Calculated properties

the aqueous cleavage of the Si-O bond of Si(CH3)2-O in the ring Si(CH3)2O(SiH2O) (a cluster model of a low-k organosilicate) by HF with H3O⁺ (associative mechanism, 3 additional explicit waters, preformed etchant complex at 1 mol/L) was studied in ωB97M-V/C-PCM//B3LYP-D4 (remark: this method missed its lab check; in ωB97M-V/SMD it lies below a neighboring minimum, so is no barrier from that side), where its ΔG(separated reactants → TS2) at 25 °C (H transfer) equals 39.6 kJ mol⁻¹.

Within DD-PBE0 + transition-state theory with r²SCAN prefactors, H_i in amorphous InGaZnO₄ (per-site values, averaged) (remark: a learned potential made the glass; not checked against measurements; leaves out hops that are too fast for the theory, which lowers the mean) is found to have a common logarithm of the proton jump frequency in s⁻¹ from one O to another over the lowest barrier, charge state +1, at 400 °C of 8.3.

Within r²SCAN on HSE06 geometries, Si on Hf's site next to Ti on Hf's site in monoclinic HfO2 in P21/c (charge -1, spin 1/2, about C1 symmetry, nucleus: Ti with 7 O at 2.01 to 2.33 Å and 1 Si at 2.83 Å, part of the defect and with the most spin) (remark: not checked against measurements) is found to have a quadrupole coupling constant eQV_zz/h for titanium-47 of -42.1 MHz.

Within r²SCAN+rVV10 on rescaled rev-vdW-DF2 geometries, inward diffusion of N at the Si/Ti-terminated Ti5Si3(0001) surface (the most weakly bound atom of an adsorbed layer of 4.2 N atoms/nm² (2 per cell), with the others left on the surface, from its most stable site up to 2.15 Å deep to that 2.15 to 4.3 Å deep) (remark: not checked against measurements; the slab may have a lower magnetic state) is found to have an energy barrier for the entire pathway, neglecting zero-point vibrational energy of 2.82 eV.

A Tiᵢ center in α-Al₂O₃ in R3̄c, #167 was studied in DFT (r2SCAN) (remark: the spin is unsure; a lower state may be missing), where its number of unpaired electrons in the -2 charge state equals 2 and its on-site magnetic moment of Ti in the -2 charge state, integrated over the PAW sphere equals 1.32 μ_B.

An Ag_{Al} center in wurtzite AlN (total magnetic moment 3 μB for q = +1 and 2 μB for q = 0) was studied in DD-r²SCAN (remark: such values missed their lab check), where its vertical emission energy for radiative capture of an electron by the defect in charge state +1 equals 4.60 eV, its E_abs for electron photoemission to the conduction band from q = 0 (vertical) equals 5.63 eV, its classical (Franck-Condon) emission energy for radiative hole capture at charge 0 equals 1.02 eV and its vertical photoionisation energy for hole release from charge state +1 equals 2.05 eV.

Within r²SCAN+rVV10//rev-vdW-DF2, RhCl₂ on Al/Rh-terminated RhAl(110) in the presence of preadsorbed iodine (4.9 × 10¹⁴ atoms/cm²) (lateral cell area: 1.01 nm²) (remark: the same calculation in rev-vdW-DF2 missed its lab check on clean surfaces) is found to have a formation energy relative to Rh(s), HCl(g) and H₂(g) of -0.74 eV and a change in adsorbate binding energy from the clean surface (positive = weakened, negative = strengthened) of 1.11 eV.

Interstitial Mo in Zn4SeS3 in P-43m (an ordered alloy, in the growth that favours it most, with chemical potentials relative to the elements of 0 eV for Mo) was studied in r²SCAN with HSE06 band edges (remark: a lower state may be missing; not checked against measurements), where its formation energy at the VBM for charge state +2 equals 1.01 eV, its formation energy at the VBM for charge state +1 equals 2.59 eV, its formation energy at the VBM for charge state 0 equals 5.03 eV, its formation energy at the VBM for charge state -1 equals 7.93 eV and its defect formation energy at mid-gap equals 4.05 eV.

Within r²SCAN+rVV10, a surface Ir atom (bonded to 9 Ir, and to Cl of the adsorbate; 0.1 Å above the adsorbate-free surface's top heavy atom; one of 2 alike) beside intact adsorbed WCl5 on pristine Ir(111) (adsorbed at a surface density of 0.98 × 10¹⁴ per cm²) is found to have a minimum bond distance r_min(Ir–Ir) of 2.68 angstrom, an upper end of the Ir–Ir bond-length range of 2.77 angstrom and an Ir(surface)-Cl(adsorbate) bond distance of 2.40 angstrom.

An O atom (in C12H9Co2O6; bonded to C; O-C 1.17 Å; one of 4 alike) of reacted dicobalt hexacarbonyl tert-butylacetylene (split into C12H9Co2O6 (on Pt) and H (on Pt)) on pristine Pt(111) (adsorbed at a surface density of 0.94 × 10¹⁴ per cm²) was studied in r²SCAN+rVV10 (remark: other products may be lower), where its z − z(top heavy atom of the adsorbate-free surface) equals 2.9 angstrom.

4-atom zinc cluster on the (110) surface of molybdenum (most stable 3D or vertical isomer) was studied in r²SCAN+rVV10, where its minimum intra-cluster Zn-Zn bond length equals 2.51 angstrom, its closest contact with a surface Mo atom equals 2.62 angstrom, its net atomic charge summed over the cluster, Bader method equals -0.37 e, its cluster-projected net spin moment, Hirshfeld scheme equals 0.0 μ_B and its energy to detach the cluster from the support with its shape held frozen (positive if bound) equals 6.04 eV.

The Bi_{Ge}–V_{Ge} complex in diamond-cubic Ge (at the measured lattice, charge -2, spin 1/2, about Cs symmetry, nucleus: Bi with 4 Ge at 2.73 to 3.20 Å, part of the defect, 3.29 Å from the atom with the most spin) was studied in hybrid DFT (HSE06) (remark: probably depends on the cell's size; sensitive to the k-mesh; the isotropic part lacks core polarization), where its ²⁰⁹Bi isotropic hyperfine coupling constant A_iso equals -33.8 MHz and its anisotropic ²⁰⁹Bi hyperfine constant b (A∥ = a + 2b) equals 4.27 MHz.

Within B3LYP-D4/C-PCM, the first transition state in the aqueous cleavage of the Si-N bond of Si(OH)F2-NHSiH3 (a cluster model of silicon nitride) by H2F3⁻ (3 further explicit waters, etchant at 1 mol/L, associative path; at this point: Si-F forms) is found to have a Si–N distance to the leaving group of 1.695 angstrom, a magnitude of the imaginary frequency ν‡ of 166 cm^-1, a bond-forming Si–F distance of 2.299 angstrom and an angle of the bond being formed to the leaving-group bond of 80 deg.

The Zn_{Si}–Coᵢ complex in Si-I (charge 0, spin 1/2, about Cs symmetry, nucleus: Si with 4 Si at 2.33 to 2.39 Å and 1 Co at 2.46 Å, 2.46 Å from the atom with the most spin) was studied in r²SCAN on HSE06 geometries (remark: the ground state is unsure; may be spin-contaminated; the isotropic part lacks core polarization), where its ²⁹Si isotropic hyperfine coupling constant equals -24.3 MHz and its anisotropic ²⁹Si hyperfine constant b (A∥ = a + 2b) equals 3.27 MHz.

F in-diffusion at the Ni-terminated δ-Ni₂Si(100) surface (b<a<c, 1.9 F/nm², from the preferred site on the surface down to the preferred site no deeper than 2.15 Å) was studied in BEEF-vdW on rescaled rev-vdW-DF2 geometries (remark: not checked against measurements; the saddle leads to a state with a displaced host atom), where its energy barrier for the entire pathway, neglecting zero-point vibrational energy equals 3.71 eV.

An Y_{La} center in hexagonal La₂O₃ (charge +1, spin 1/2, about C1 symmetry, nucleus: O with 5 La at 2.77 to 2.85 Å, 1 Y at 2.92 Å and 6 O at 2.96 to 3.14 Å, with the most spin) was studied in hybrid DFT (HSE06), where its isotropic hyperfine parameter a for ¹⁷O equals -36.9 MHz, its ¹⁷O dipolar hyperfine coupling T (A∥ = a_iso + 2T) equals -121 MHz, its ¹⁷O quadrupole coupling constant equals -15.7 MHz, its η equals 0.03, its Voronoi spin population of the atom equals 0.856 electrons and its s-projected spin magnetization within the atom's PAW sphere equals 0.011 electrons.

Within DFT (PBEsol), zinc-blende-type AlN alloyed with Sr and Ge at cation fractions of 16.7% and 16.7%, respectively (fully relaxed, single Al₃₂Sr₈Ge₈N₄₈ SQS) (remark: the same calculation in HSE06 missed its lab check) is found to have a computed bandgap energy (counting any defect levels) of 1.2 eV.

An O atom (neighbours Zn at 2.00 Å (which has 5 O), Zn at 2.02 Å (4 O), Zn at 2.16 Å (5 O), In at 2.18 Å (5 O); 2.75 Å from the defect) at an O vacancy (charge 0; the missing O was bonded to 3 In; nearest metals In at 1.8 Å, In at 1.9 Å, In at 2.2 Å, Zn at 3.4 Å and Zn at 3.5 Å) in amorphous In-Zn oxide (In:Zn = 5:1) was studied in LAK with a full core hole on r²SCAN geometries (remark: such values missed their lab check; a learned potential made the glass; it may ionize in a larger cell; includes a lasting rearrangement of the glass), where its O K-edge XANES onset shift (same atom, with defect minus without) equals -0.63 eV and its shift in the center of gravity of the O K-edge absorption relative to the same atom without the defect equals 0.04 eV.

a shorted Hf₀.₅Zr₀.₅O₂-based FeCAP (Pca21 phase, (111) orientation) with Rh(111) electrodes (6 cation planes thick, ordered alloy, fcc Rh strained to fit the film, abrupt single-domain model, polarization counted from cubic fluorite, with 1 O removed for each outermost cation at its top interface) was studied in RPBE on r²SCAN+rVV10 geometries (remark: not checked against measurements; such voltages were far off in lab checks, mostly with the wrong sign), where its built-in voltage (ΦBn,top − ΦBn,bottom)/q at D = 0 equals -0.46 V.

Within PBE0-D3(BJ) on r²SCAN+rVV10 geometries, the reaction Si-OH + CH3OH → Si-OCH3 + H2O of one molecule with one Si-OH bond in SiO₂ glass with six Si atoms per OH group (represented by Si₃₆O₇₅H₆) (for a single site chosen for its low-energy transition state, bond length 1.61 Å, the Si under attack bound to 4 O and the departing O to 1 H and 1 Si at 121° to that bond) (remark: the same calculation in r2SCAN+rVV10 missed its lab check on reaction energies; the glass is a bond-switching model; includes a lasting rearrangement of the glass) is found to have a reaction energy (relative to the gas-phase molecule and pristine glass, by-product in the gas phase, negative if exothermic) of 0.33 eV.

The reaction 1/2 Cl2(g) → Cl(surface) on Cl-adsorbed β-Si₃N₄(0001) (rearranged, initially bare, 9.3 atoms/nm²) (A = 1.50 nm² per surface cell) was studied in rev-vdW-DF2//r²SCAN+rVV10 (remark: not checked against measurements; a rebuilt layer, which a real surface needn't reach; its edge-sharing tetrahedra may be unusually reactive), where its mean reaction energy between zero coverage and this coverage equals -1.59 eV and its coverage-averaged reaction energy, 5.3 nm⁻² → this coverage equals -0.82 eV.

Within r²SCAN+rVV10, cerium-doped Hf₀.₅Zr₀.₅O₂ in the polar Pca2_1 phase, Ce on 12.5% of cation sites ((001) film, 0% biaxial strain, Hf₁₄Zr₁₄Ce₄O₆₄ SQS cell, homogeneous polarization switching via the tetragonal phase) (remark: this method missed its lab check; real films switch at far lower fields) is found to have an intrinsic coercive field for forward switching, from the steepest slope of the energy path of 10.2 MV/cm and a theoretical intrinsic coercivity from the steepest slope of the polarization-reversal path, backward of 9.6 MV/cm.

Within RPBE//rev-vdW-DF2, the reaction Rh(acac)(cod)* → Rh(acac)* + cod* on Rh(111) precovered with 5.7 NH per nm² (1.57 nm² cell, acac: acetylacetonate, cod: 1,5-cyclooctadiene) (remark: any barrier to entering the layer is left out; only an estimate, as no saddle converged) is found to have a transition-state energy relative to the gas-phase reactant of 2.91 eV.

A Nᵢ center in Si₂W in I4/mmm, #139 (energetically preferred site, N with 2 Si and 2 W neighbors) was studied in DFT (r2SCAN), where its nearest N–Si separation equals 1.76 angstrom, its nearest N–W separation equals 2.05 angstrom and its N offset from the nearest ideal Si position equals 1.66 angstrom.